Task: estimate the transition-state theory on HSE06-D3(BJ)//r2SCAN+rVV10 with a CCSD(T) cluster correction result for the reaction O-SiH3* + tBuOH → O-SiH2(OtBu)* + H2 (co-reactant's ligand exchange; following O-H* + SiH3(NiPr2) → O-SiH3* + HNiPr2; the grafted Si is bonded to one O of the surface) on α-cristobalite SiO2(101) with 4.9 single silanols per nm² (1.63 nm² cell) (remark: r2SCAN+rVV10 missed its lab check on barriers; a higher saddle may lie on the way).
Answer: base-10 log of the elementary-step rate constant, in s⁻¹, from the adsorbed initial state at 100 °C -12.1, base-10 log of the elementary-step rate constant, in s⁻¹, from the adsorbed initial state at 200 °C -7.2, base-10 log of the elementary-step rate constant, in s⁻¹, from the adsorbed initial state at 300 °C -4.1 and base-10 log of the elementary-step rate constant, in s⁻¹, from the adsorbed initial state at 400 °C -1.8